First-principles data

Calculations on SnIn$_5$Ni$_6$ (R32) (under +0.75% shear between [0001] and [1-100]) with r²SCAN yield a lowest zone-center optical phonon frequency (negative if imaginary) of 65.84 cm⁻¹. With r²SCAN, we obtain for PdPtLa$_2$P$_2$ (P-6m2) (-2% (0001) biaxial strain) a lowest zone-center optical phonon frequency (negative if imaginary) of 36.34 cm⁻¹.